Relaxed structures from a DFT study of Al3Sc (Pm-3m); L12 structure, in compression along [100]

They can include metastable forms, forms that only their symmetry keeps from distorting, and reference structures, such as a clean host or a free molecule. Many lattices were held, and may come from another functional.

The crystal (Al3Sc), relaxed in r2SCAN with its compressive strain held at 0.8% and its other strains free:
{"group": "P4/mmm", "cell": {"a": 4.088, "c": 4.05}, "sites": [["Al", "1c", 0.5, 0.5, 0], ["Al", "2e", 0, 0.5, 0.5], ["Sc", "1a", 0, 0, 0]]}

The crystal (Al3Sc), relaxed in r2SCAN with its compressive strain held at 2% and its other strains free:
{"group": "P4/mmm", "cell": {"a": 4.097, "c": 4.001}, "sites": [["Al", "1c", 0.5, 0.5, 0], ["Al", "2e", 0, 0.5, 0.5], ["Sc", "1a", 0, 0, 0]]}

The crystal (Al3Sc), relaxed in r2SCAN with its compressive strain held at 4% and its other strains free:
{"group": "P4/mmm", "cell": {"a": 4.115, "c": 3.919}, "sites": [["Al", "1c", 0.5, 0.5, 0], ["Al", "2e", 0, 0.5, 0.5], ["Sc", "1a", 0, 0, 0]]}

The crystal (Al3Sc), relaxed in r2SCAN with its compressive strain held at 6% and its other strains free:
{"group": "P4/mmm", "cell": {"a": 4.137, "c": 3.838}, "sites": [["Al", "1c", 0.5, 0.5, 0], ["Al", "2e", 0, 0.5, 0.5], ["Sc", "1a", 0, 0, 0]]}

The crystal (Al3Sc), relaxed in r2SCAN with its compressive strain held at 8% and its other strains free:
{"group": "P4/mmm", "cell": {"a": 4.164, "c": 3.756}, "sites": [["Al", "1c", 0.5, 0.5, 0], ["Al", "2e", 0, 0.5, 0.5], ["Sc", "1a", 0, 0, 0]]}

The crystal (Al3Sc), relaxed in r2SCAN with its compressive strain held at 10% and its other strains free:
{"group": "P4/mmm", "cell": {"a": 4.197, "c": 3.675}, "sites": [["Al", "1c", 0.5, 0.5, 0], ["Al", "2e", 0, 0.5, 0.5], ["Sc", "1a", 0, 0, 0]]}

The crystal (Al3Sc), relaxed in r2SCAN with its compressive strain held at 12% and its other strains free:
{"group": "P4/mmm", "cell": {"a": 4.248, "c": 3.593}, "sites": [["Al", "1c", 0.5, 0.5, 0], ["Al", "2e", 0, 0.5, 0.5], ["Sc", "1a", 0, 0, 0]]}

The crystal (Al3Sc), relaxed in r2SCAN with its compressive strain held at 11% and its other strains free:
{"group": "P4/mmm", "cell": {"a": 4.221, "c": 3.634}, "sites": [["Al", "1c", 0.5, 0.5, 0], ["Al", "2e", 0, 0.5, 0.5], ["Sc", "1a", 0, 0, 0]]}

The crystal (Al3Sc), relaxed in r2SCAN with its compressive strain held at 14% and its other strains free:
{"group": "P4/mmm", "cell": {"a": 4.351, "c": 3.511}, "sites": [["Al", "1c", 0.5, 0.5, 0], ["Al", "2e", 0, 0.5, 0.5], ["Sc", "1a", 0, 0, 0]]}

The crystal (Al3Sc), relaxed in r2SCAN with its compressive strain held at 11.44% and its other strains free:
{"group": "P4/mmm", "cell": {"a": 4.229, "c": 3.616}, "sites": [["Al", "1c", 0.5, 0.5, 0], ["Al", "2e", 0, 0.5, 0.5], ["Sc", "1a", 0, 0, 0]]}

The crystal (Al3Sc), relaxed in PBEsol with its compressive strain held at 0.8% and its other strains free:
{"group": "P4/mmm", "cell": {"a": 4.079, "c": 4.04}, "sites": [["Al", "1c", 0.5, 0.5, 0], ["Al", "2e", 0, 0.5, 0.5], ["Sc", "1a", 0, 0, 0]]}

The crystal (Al3Sc), relaxed in PBEsol with its compressive strain held at 2% and its other strains free:
{"group": "P4/mmm", "cell": {"a": 4.088, "c": 3.991}, "sites": [["Al", "1c", 0.5, 0.5, 0], ["Al", "2e", 0, 0.5, 0.5], ["Sc", "1a", 0, 0, 0]]}

The crystal (Al3Sc), relaxed in PBEsol with its compressive strain held at 4% and its other strains free:
{"group": "P4/mmm", "cell": {"a": 4.107, "c": 3.91}, "sites": [["Al", "1c", 0.5, 0.5, 0], ["Al", "2e", 0, 0.5, 0.5], ["Sc", "1a", 0, 0, 0]]}

The crystal (Al3Sc), relaxed in PBEsol with its compressive strain held at 6% and its other strains free:
{"group": "P4/mmm", "cell": {"a": 4.129, "c": 3.828}, "sites": [["Al", "1c", 0.5, 0.5, 0], ["Al", "2e", 0, 0.5, 0.5], ["Sc", "1a", 0, 0, 0]]}

The crystal (Al3Sc), relaxed in PBEsol with its compressive strain held at 8% and its other strains free:
{"group": "P4/mmm", "cell": {"a": 4.157, "c": 3.747}, "sites": [["Al", "1c", 0.5, 0.5, 0], ["Al", "2e", 0, 0.5, 0.5], ["Sc", "1a", 0, 0, 0]]}

The crystal (Al3Sc), relaxed in PBEsol with its compressive strain held at 10% and its other strains free:
{"group": "P4/mmm", "cell": {"a": 4.193, "c": 3.665}, "sites": [["Al", "1c", 0.5, 0.5, 0], ["Al", "2e", 0, 0.5, 0.5], ["Sc", "1a", 0, 0, 0]]}

The crystal (Al3Sc), relaxed in PBEsol with its compressive strain held at 12% and its other strains free:
{"group": "P4/mmm", "cell": {"a": 4.251, "c": 3.584}, "sites": [["Al", "1c", 0.5, 0.5, 0], ["Al", "2e", 0, 0.5, 0.5], ["Sc", "1a", 0, 0, 0]]}

The crystal (Al3Sc), relaxed in PBEsol with its compressive strain held at 14% and its other strains free:
{"group": "P4/mmm", "cell": {"a": 4.352, "c": 3.502}, "sites": [["Al", "1c", 0.5, 0.5, 0], ["Al", "2e", 0, 0.5, 0.5], ["Sc", "1a", 0, 0, 0]]}

The crystal (Al3Sc), relaxed in PBEsol with its compressive strain held at 10.96% and its other strains free:
{"group": "P4/mmm", "cell": {"a": 4.215, "c": 3.626}, "sites": [["Al", "1c", 0.5, 0.5, 0], ["Al", "2e", 0, 0.5, 0.5], ["Sc", "1a", 0, 0, 0]]}

The crystal (Al3Sc), relaxed in PBEsol with its compressive strain held at 11.74% and its other strains free:
{"group": "P4/mmm", "cell": {"a": 4.237, "c": 3.594}, "sites": [["Al", "1c", 0.5, 0.5, 0], ["Al", "2e", 0, 0.5, 0.5], ["Sc", "1a", 0, 0, 0]]}

The crystal (Al3Sc), relaxed in PBEsol with its compressive strain held at 11.48% and its other strains free:
{"group": "P4/mmm", "cell": {"a": 4.229, "c": 3.605}, "sites": [["Al", "1c", 0.5, 0.5, 0], ["Al", "2e", 0, 0.5, 0.5], ["Sc", "1a", 0, 0, 0]]}

The crystal (Al3Sc), relaxed in RPBE with its compressive strain held at 0.8% and its other strains free:
{"group": "P4/mmm", "cell": {"a": 4.142, "c": 4.103}, "sites": [["Al", "1c", 0.5, 0.5, 0], ["Al", "2e", 0, 0.5, 0.5], ["Sc", "1a", 0, 0, 0]]}

The crystal (Al3Sc), relaxed in RPBE with its compressive strain held at 2% and its other strains free:
{"group": "P4/mmm", "cell": {"a": 4.151, "c": 4.053}, "sites": [["Al", "1c", 0.5, 0.5, 0], ["Al", "2e", 0, 0.5, 0.5], ["Sc", "1a", 0, 0, 0]]}

The crystal (Al3Sc), relaxed in RPBE with its compressive strain held at 4% and its other strains free:
{"group": "P4/mmm", "cell": {"a": 4.169, "c": 3.97}, "sites": [["Al", "1c", 0.5, 0.5, 0], ["Al", "2e", 0, 0.5, 0.5], ["Sc", "1a", 0, 0, 0]]}

The crystal (Al3Sc), relaxed in RPBE with its compressive strain held at 6% and its other strains free:
{"group": "P4/mmm", "cell": {"a": 4.192, "c": 3.888}, "sites": [["Al", "1c", 0.5, 0.5, 0], ["Al", "2e", 0, 0.5, 0.5], ["Sc", "1a", 0, 0, 0]]}

The crystal (Al3Sc), relaxed in RPBE with its compressive strain held at 8% and its other strains free:
{"group": "P4/mmm", "cell": {"a": 4.222, "c": 3.805}, "sites": [["Al", "1c", 0.5, 0.5, 0], ["Al", "2e", 0, 0.5, 0.5], ["Sc", "1a", 0, 0, 0]]}

The crystal (Al3Sc), relaxed in RPBE with its compressive strain held at 10% and its other strains free:
{"group": "P4/mmm", "cell": {"a": 4.258, "c": 3.722}, "sites": [["Al", "1c", 0.5, 0.5, 0], ["Al", "2e", 0, 0.5, 0.5], ["Sc", "1a", 0, 0, 0]]}

The crystal (Al3Sc), relaxed in RPBE with its compressive strain held at 12% and its other strains free:
{"group": "P4/mmm", "cell": {"a": 4.321, "c": 3.639}, "sites": [["Al", "1c", 0.5, 0.5, 0], ["Al", "2e", 0, 0.5, 0.5], ["Sc", "1a", 0, 0, 0]]}

The crystal (Al3Sc), relaxed in RPBE with its compressive strain held at 14% and its other strains free:
{"group": "P4/mmm", "cell": {"a": 4.426, "c": 3.557}, "sites": [["Al", "1c", 0.5, 0.5, 0], ["Al", "2e", 0, 0.5, 0.5], ["Sc", "1a", 0, 0, 0]]}

The crystal (Al3Sc), relaxed in RPBE with its compressive strain held at 10.84% and its other strains free:
{"group": "P4/mmm", "cell": {"a": 4.279, "c": 3.687}, "sites": [["Al", "1c", 0.5, 0.5, 0], ["Al", "2e", 0, 0.5, 0.5], ["Sc", "1a", 0, 0, 0]]}

The crystal (Al3Sc), relaxed in RPBE with its compressive strain held at 11.71% and its other strains free:
{"group": "P4/mmm", "cell": {"a": 4.305, "c": 3.651}, "sites": [["Al", "1c", 0.5, 0.5, 0], ["Al", "2e", 0, 0.5, 0.5], ["Sc", "1a", 0, 0, 0]]}

The crystal (Al3Sc), relaxed in RPBE with its compressive strain held at 11.42% and its other strains free:
{"group": "P4/mmm", "cell": {"a": 4.295, "c": 3.663}, "sites": [["Al", "1c", 0.5, 0.5, 0], ["Al", "2e", 0, 0.5, 0.5], ["Sc", "1a", 0, 0, 0]]}
